gaseous NbO(OMe), name: methoxooxoniobium; ωB97M-V//ωB97X-D3(BJ); Nb 4d share of the orbital emptied by vertical ionization: 80 %; O 2p share of the orbital emptied by vertical ionization: 12 %; share of the orbital emptied by vertical ionization that lies outside the free atoms' occupied shells: 8 %; root-mean-square radius of the orbital emptied by vertical ionization: 1.4 Å